crystal	method	chlorine-silicon distance in the activated complex (bond being broken) [Å]	magnitude of the TS imaginary frequency with the slab atoms held fixed [cm^-1]	net Bader charge of the adsorbate at the transition state [e]	zero-point vibrational energy correction to the forward reaction barrier [eV]
the reaction cyclo[CH(SiCl)CHCHCHCH]* → cyclo[CH(Si)CHCHCHCH]* + Cl* on Si-terminated C54-TiSi2(111)	rev-vdW-DF2	2.75	68	-1.68	-0.02